Computed values

1. Al3 Fe2 Si1 in Fd-3m, As-on-Al substitution (As_Al), sublattice concentration 1/12: DFT (r2SCAN) cell parameter a 10.69 Å, mean dopant-site bond length (CN = 14) 2.779 Å, change in cell volume per atom 0.656 %
2. Co1 O6 Sr2 Ta1 in Fm-3m, Mn-on-Co substitution (Mn_Co), sublattice concentration 1/4: hybrid DFT (HSE06) (remark: doubtful) calculated largest gap near EF 2.271 eV
3. Ge2 Si3 Sn3 in Pmm2, neutral Sn-on-Ge antisite defect (Sn_Ge) (site 1 of 2), 32-atom simulation cell, with respect to the elemental phases: DFT (PBEsol) formation energy 0.06 eV
4. K2HOBr in P21/m, (100) surface, 12.6 Å film: DFT (PBEsol) γ_surf 0.19 J/m^2
5. ReMoVSe5Te in Cm: rev-vdW-DF2 hole effective mass (harmonic mean over directions) 1.904 m_0, mixing enthalpy with respect to Cm Mo2VSe5Te and Cm Re2VSe5Te -40.78 meV/atom
6. Cs1 Na2 Rb1 S1 Se1 in Imm2: hybrid DFT (HSE06) calculated energy gap 3.10 eV
7. Cd1 Pb2 S1 Se2(110) surface in I4mm, 11.9 Å thick: WC E_vac − E_VBM 4.54 eV
8. Ga2 In1 P1 Sb2 in Cm: PET-OMAD-S (machine-learned potential) enthalpy of formation -0.14 eV/atom
9. Sr2MgIr4Ge3 in P-4m2: DFT (r2SCAN) cell parameter a 4.227 Å, lattice parameter c 10.61 Å
10. Pd1 Ta1(110) surface in P4/nmm, 11.6 Å thick: hybrid DFT (HSE06) E_vac − EF 4.55 eV
11. Fe1 Mn2 Ni4 Pt1 in Amm2: DFT (PBEsol) ρ 10.52 g/cc, mean NN distance 2.496 Å, cell parameter a 4.168 Å, unit-cell edge length b 5.156 Å, lattice parameter c 8.745 Å, average nearest-neighbor distance around Ni (CN = 12) 2.549 Å
12. Au1 C2 Nb4 Si1(11-20) surface in P-6m2, 7.9 Å thick: BEEF-vdW (remark: doubtful: it includes the strain energy of another functional's geometry) γ_surf 2.34 J/m^2